Simulation summary

When a Ga atom (bonded to 4 O; 3.43 Å from the defect) at interstitial H (charge -1; as a hydroxyl; nearest metals Ga at 2.5 Å, Zn at 2.5 Å, Ga at 2.6 Å, Ga at 2.7 Å and Ga at 2.9 Å) in a-Ga-Zn-O (cation ratio Ga:Zn = 5:1) is calculated with HSE06 on r2SCAN geometries (remark: such values missed their lab check; a learned potential made the glass; metals trap two of the electrons), the NQCC C_Q for Ga-71 is -9.0 MHz.
When an O atom (bonded to 1 In and 2 Ga; 2.73 Å from the defect) (the lower in coupling of 2 such) at an O vacancy holding two H (charge +2; as one H on metal and a hydroxyl; the missing O was bonded to 1 In, 2 Ga and 1 Zn; nearest metals Ga at 1.8 Å, Ga at 2.3 Å, In at 2.4 Å, Zn at 2.8 Å and Ga at 3.4 Å) in In-Ga-Zn oxide (amorphous, 2:3:1 metal atomic ratio) is calculated with HSE06 on r2SCAN geometries (remark: such values missed their lab check; a learned potential made the glass), the C_Q (e²qQ/h) of ¹⁷O is 3.72 MHz.
When the reaction Cu(hfac)(cod)(g) + 1/2 SiH(CH3)3(g) → Cu(s) + 1/2 Si(CH3)3(OC(CF3)(CHC(CF3)(O)))(g) + 1/2 Hhfac(g) + cod(g) (Hhfac: hexafluoroacetylacetone (enol), cod: 1,5-cyclooctadiene, hfac: hexafluoroacetylacetonate) is calculated with ωB97M-V with measured sublimation enthalpies (remark: this method missed its lab check), the heat of reaction at 298 K (ΔH) is -0.33 eV.
We ran r2SCAN+rVV10 on a shorted parallel-plate capacitor made of (0001)-oriented WZ ZnO and (111)-oriented, titanium-terminated TiC electrodes (8 cation planes thick, rock-salt TiC strained to fit the film, single domain, planes counted from the interface that the polarization points away from) (remark: not checked against measurements; the electrode is strained by up to 5.7%; an interface reacted) and found that its layer-averaged cation Bader charge (cation layer 7) is 0.88 e and its layer-averaged cation Bader charge (cation layer 8) is 0.37 e.
When Co on Ti's site in anatase TiO2 (I41/amd) (net spin 3 μB at charge +2 and 2 μB at charge +1, in a metastable form at charge +2) is calculated with hybrid DFT (HSE06) (remark: the same atoms are lower as another defect; from an extrapolated curve; such barriers missed their lab check, and real ones can be far lower), the classical activation energy for electron capture at charge +2, from the CC diagram is 1.17 eV and the Marcus electron-capture barrier, q = +2 is 1.05 eV.
We ran hybrid DFT (HSE06) on the complex formed by N replacing O and Li replacing Mg in MgO (Fm-3m) (charge +3, spin 1/2, about Cs symmetry, nucleus: N with 2 O at 1.36 Å, 1 Li at 1.86 Å and 3 Mg at 2.34 to 2.46 Å, part of the defect and with the most spin) and found that its smallest-magnitude principal value of the ¹⁴N hyperfine tensor is 0.12 MHz, its intermediate-magnitude principal value of the ¹⁴N hyperfine tensor is -1.49 MHz, its largest-magnitude principal component of the nitrogen-14 hyperfine interaction is 114 MHz and its core-polarization correction to the ¹⁴N Fermi-contact hyperfine coupling is -37.3 MHz.
When an O atom (bonded to 1 In and 2 Ga; 3.93 Å from the defect) at interstitial H (charge +1; as a hydroxyl; nearest metals Ga at 2.3 Å, Zn at 2.4 Å, Zn at 2.4 Å, Ga at 2.7 Å and Ga at 3.0 Å) in In-Ga-Zn oxide (amorphous, 1:4:1 metal atomic ratio) is calculated with DFT (r2SCAN) (remark: such values missed their lab check; a learned potential made the glass), the C_Q (e²qQ/h) of ¹⁷O is 4.83 MHz and the EFG asymmetry parameter η is 0.60.
We ran DFT (r2SCAN) on HfO2 (polar orthorhombic Pca2₁) doped with Nd on 6.25% of the cation sublattice and charge-balanced by vacancies on 1.56% of O sites ((001)-oriented film at -2% epitaxial strain, biaxial, one Hf30Nd2O63 special quasirandom structure, uniform switching in which polar layers become spacers and vice versa) (remark: not checked against measurements) and found that its switching barrier E_b is 75.6 meV per formula unit, its ΔE between final and initial polarization states, E_final − E_initial, with dopants kept on their original sites is 32.1 meV per formula unit and its P_sp (half the switching charge along c) is 53.5 μC/cm2.
When a Se substitutional in C (Fd-3m) (charge state +1, 1 unpaired electron) is calculated with hybrid DFT (HSE06) (remark: from a small supercell, whose images affect the defect strongly), the distance between Se and its nearest C neighbour is 1.78 Å, the Se–C stretching force constant for the nearest C atom is 24.3 eV/Å², the Se–C distance (2nd to 3rd nearest C atoms) is 1.78 Å, the bond-stretching force constant between selenium and each of its 2nd to 3rd closest carbon atoms is 15.3 eV/Å², the Se–C distance (4th nearest C atom) is 1.83 Å and the spring constant along the line from selenium to the 4th closest carbon atom is 15.1 eV/Å².
We ran r2SCAN+rVV10 on a gain peak (mostly the C-H stretch of CH3 bonded to N; the lower in wavenumber of 2 such) in the infrared difference spectrum (after less before, reacting groups only, field normal to the surface, 20 cm-1 line width) of the step Hf(NMe2)4 → Hf(NMe2)3* + NMe2* on clean Ge(100)-p(2×2) with buckled dimers (A_cell = 1.3 nm²) (remark: not checked against measurements; the product may have lower forms) and found that its IR intensity gain per cell, expressed as a single line of equal peak height is 18 km/mol.
We ran r2SCAN+rVV10 on r2SCAN geometries on an interstitial W solute atom in amorphous Si:H with c_H = 10 at.% (q = +1, midgap Fermi level, mean over the most stable site in each supercell) (remark: not checked against measurements; a learned potential made the glass; charge or spin leaves the guest in some cells) and found that its incorporation energy with respect to bulk W is 0.47 eV and its E_sol vs. isolated W atom is -7.88 eV.
When bulk Si (Fd-3m) containing S_Si defects at a site fraction of 0.781% (3.9×10²⁰ cm⁻³) (neutral dopants in a periodic supercell, undoped r2SCAN lattice parameters, without SOC) is calculated with DFT (r2SCAN) (remark: not checked against measurements; its carriers are neither clearly free nor bound), the VBM shift upon doping, with host-core alignment is -0.043 eV, the Bloch spectral weight of the VB edge is 97 % and the S-projected weight of the valence-band edge is 0.7 %.
When gaseous Ru(MeCp)H (name: hydrido(methylcyclopentadienyl)ruthenium) is calculated with CCSD(T)//ωB97X-D3(BJ) (remark: not checked against measurements; a ground state's spin is unsure), the vertical photodetachment energy of the anion is 0.71 eV.
We ran PBEsol on rescaled r2SCAN geometries (VASP) on O solute atom at an Se lattice site near the I2 SF on (0001) of CdSe (P6_3mc) (defect charge of 0) (remark: not checked against measurements) and found that its E_seg at the site nearest the fault plane, negative for binding is 0.022 eV and its ΔE_seg (most favorable site near the fault, negative = segregation favored) is -0.003 eV.
When the complex formed by a Si vacancy and As replacing Si in 4H-SiC (P6_3mc) (4H polytype, charge -3, on the Si site with 4 C at 1.88 to 1.89 Å and the Si site with 4 C at 1.89 to 1.90 Å, atom: C with 3 Si at 1.77 Å, 2.1 Å from the defect) is calculated with DFT (r2SCAN), the C Bader charge q (ground state) is -2.65 e and the Bader charge difference Δq of C (defective minus pristine crystal) is 0.08 e.
When the reaction AlH(CH3)2* → AlH(CH3)* + CH3* on the Al/Ni termination of NiAl(110) precovered by Cp at 3.7 per nm² (lateral cell area: 1.64 nm²) is calculated with rev-vdW-DF2 (remark: this method missed its lab check on clean surfaces' barriers; the barrier may be far too high, as the path may not begin at the reactant's lowest pose; any barrier to entering the layer is left out), the E_a,app (from the gas-phase reactant) is -0.76 eV.